Computed values

Cu2CdSnTe4 in I-42m, Hg substituting for Cu, 1 in 8 by LDA => calculated gap between filled and empty levels 0.000 eV
CaZr2TeO8 in Cmmm, No. 65, Cl substitutional on O (next to 1 Ca, 1 Te and 1 Zr), 1 in 16 by HSE06 => calculated gap between filled and empty levels 0.000 eV
CuBS2 in I-42d, Co substituting for B, 1 in 10 by PBEsol => calculated gap between filled and empty levels 0.000 eV
wurtzite-stannite Cu2ZnSnS4, O substitutional on S (site 3 of 3), 1 in 16 by r2SCAN50 => calculated gap between filled and empty levels 3.846 eV
Sb4Se3 in R-3m, No. 166, neutral H interstitial, 28-atom cell by vdW-DF3-opt1 => calculated gap between filled and empty levels 0.000 eV
GaAlTe2 in P-6m2, No. 187, Zn substitutional on Ga, 1 in 8 by HSE06+D3(BJ) => calculated gap between filled and empty levels 0.000 eV
HfMoSb4 in Cm, No. 8, neutral Mo-on-Hf antisite defect, 48-atom cell by optB88-vdW => calculated gap between filled and empty levels 0.000 eV
AlGe9Si2 in P1, No. 1, close pair by PBEsol => calculated gap between filled and empty levels 0.000 eV